DFT results

Task: estimate the r2SCAN result for an In atom (bonded to 5 O; 3.86 Å from the defect) at an O vacancy (charge +2; the missing O was bonded to 2 In and 1 Ga; nearest metals In at 1.9 Å, In at 2.5 Å, Ga at 2.7 Å, Ga at 3.4 Å and In at 3.8 Å) in low-density a-InGaZnO4 model with ρ = 4.75 g·cm⁻³ (remark: such values missed their lab check, which had only other elements; a learned potential made the glass).
Answer: indium-115 quadrupolar coupling C_Q -208 MHz and electric-field-gradient (EFG) asymmetry η 0.66

Task: estimate the HSE06 on r2SCAN geometries result for an In atom (bonded to 6 O at 2.11 to 2.40 Å) in amorphous In-Zn oxide (In:Zn = 2:1) (defect-free, quenched sample 2) (remark: such values missed their lab check, which had only other elements; a learned potential made the glass).
Answer: indium-115 quadrupolar coupling C_Q -195 MHz

Task: estimate the LAK on r2SCAN geometries result for an In atom (bonded to 6 O; 3.92 Å from the defect) at an O vacancy (charge +2; the missing O was bonded to 1 In and 3 Zn; nearest metals Zn at 2.0 Å, Zn at 2.3 Å, In at 2.6 Å, Zn at 2.7 Å and Zn at 3.3 Å) in amorphous InZnO_x (In/Zn = 1/3) (remark: such values missed their lab check, which had only other elements; a learned potential made the glass).
Answer: indium-115 quadrupolar coupling C_Q -123 MHz

Q: What does r2SCAN give for an In atom (bonded to 6 O; 3.96 Å from the defect) at interstitial H (charge -1; as H on metal; nearest metals Zn at 1.7 Å, In at 1.9 Å, Zn at 2.5 Å, Zn at 3.2 Å and In at 3.3 Å) in amorphous InZnO_x (In/Zn = 1/1) (remark: such values missed their lab check, which had only other elements; a learned potential made the glass; usually not the lowest form at this charge)?
A: The indium-115 quadrupolar coupling C_Q is -159 MHz and the electric-field-gradient (EFG) asymmetry η is 0.86.

Q: What does r2SCAN give for an In atom (bonded to 6 O; to 5 O without the defect; 3.04 Å from the defect) at an O vacancy holding one H (charge -1; as H on metal; the missing O was bonded to 4 In; nearest metals In at 1.7 Å, In at 1.9 Å, In at 2.2 Å, In at 3.1 Å and In at 3.7 Å) in a-InGaZnO (In:Ga:Zn = 10:1:1) (remark: such values missed their lab check, which had only other elements; a learned potential made the glass; it may ionize in a larger cell; metals trap two of the electrons, and in HSE06 such forms are almost never as stable as charge +1)?
A: The indium-115 quadrupolar coupling C_Q is -271 MHz and the electric-field-gradient (EFG) asymmetry η is 0.67.

Q: What does LAK on r2SCAN geometries give for an In atom (bonded to 5 O; to 6 O without the defect; 3.97 Å from the defect) (the higher in coupling of 2 such) at an O vacancy (charge +2; the missing O was bonded to 2 In and 2 Ga; nearest metals Ga at 2.2 Å, In at 2.3 Å, In at 2.5 Å, Ga at 2.8 Å and Zn at 3.3 Å) in a-InGaZnO (In:Ga:Zn = 4:1:1) (remark: such values missed their lab check, which had only other elements; a learned potential made the glass; includes a lasting rearrangement of the glass)?
A: The indium-115 quadrupolar coupling C_Q is 204 MHz.

Q: What does r2SCAN with semicore states give for an In atom (bonded to 5 O at 2.11 to 2.21 Å) in a-InGaZnO (In:Ga:Zn = 3:1:2) (sample 5, generated by quenching, no defect introduced) (remark: such values missed their lab check, which had only other elements; a learned potential made the glass)?
A: The indium-115 quadrupolar coupling C_Q is 172 MHz.

Q: What does LAK on r2SCAN geometries give for an In atom (bonded to 5 O and 1 H; to 5 O without the defect; 2.13 Å from the defect) at an O vacancy holding two H (charge 0; as two H on metals; the missing O was bonded to 1 In, 1 Ga and 1 Zn; nearest metals Zn at 1.9 Å, Ga at 1.9 Å, In at 2.3 Å, Zn at 3.4 Å and Zn at 3.5 Å) in a-InGaZnO (In:Ga:Zn = 5:1:6) (remark: such values missed their lab check, which had only other elements; a learned potential made the glass)?
A: The indium-115 quadrupolar coupling C_Q is -170 MHz.